{"formula": "hexagonal SrIn₂P₂", "sg": "No. 194", "xc": "r2SCAN+rVV10", "bulk modulus [GPa]": 59}
{"formula": "cubic Cu₃V₄O₁₂", "sg": "No. 204", "xc": "r2SCAN", "bulk modulus [GPa]": 243}
{"formula": "orthorhombic Sc₄SeS₃", "sg": "No. 65", "xc": "r2SCAN+rVV10", "bulk modulus [GPa]": 103}
{"formula": "AgSb2Te4", "sg": "R-3m", "xc": "r2SCAN+rVV10", "bulk modulus [GPa]": 38}
{"formula": "cubic BaTh₃₁", "sg": "No. 221", "xc": "PBEsol", "bulk modulus [GPa]": 58}
{"formula": "Zr2Mn3Ni", "sg": "P63/mmc", "xc": "r2SCAN", "bulk modulus [GPa]": 108}
{"formula": "rhombohedral WPd₄", "sg": "No. 166", "xc": "r2SCAN", "bulk modulus [GPa]": 209}
{"formula": "cubic Co₃Al₃Si₄", "sg": "No. 229", "xc": "r2SCAN", "bulk modulus [GPa]": 160}
{"formula": "Cr3Ge", "sg": "Pm-3n", "xc": "r2SCAN", "bulk modulus [GPa]": 72}
{"formula": "rhombohedral YIn₂S₄", "sg": "No. 166", "xc": "r2SCAN+rVV10", "bulk modulus [GPa]": 32}
{"formula": "rhombohedral La₂RhSi", "sg": "No. 160", "xc": "r2SCAN+rVV10", "bulk modulus [GPa]": 34}
{"formula": "monoclinic AsSe₂", "sg": "No. 12", "xc": "r2SCAN+rVV10", "bulk modulus [GPa]": 30}
{"formula": "rhombohedral Hf₂CN", "sg": "No. 166", "xc": "PBEsol", "bulk modulus [GPa]": 266}
{"formula": "triclinic Li₇W₅O₁₆", "sg": "No. 2", "xc": "r2SCAN+U", "bulk modulus [GPa]": 76}
{"formula": "cubic Sc₁₆InGe₇Se₃₂", "sg": "No. 215", "xc": "r2SCAN", "bulk modulus [GPa]": 55}
{"formula": "hexagonal LiPdSb", "sg": "No. 194", "xc": "r2SCAN", "bulk modulus [GPa]": 85}